Calculated properties

## tetragonal F6 Ni1 Ta1 in No. 123, P4/mmm site ordering, fraction of unlike pairs = 33%
r2SCAN results
net magnetization: 0.2 μB per atom